Within RPA@r2SCAN, LiNbO3-type ZnTiO3 is found to have an energy relative to the R-3 order with 25% unlike pairs of 23.91 meV/atom.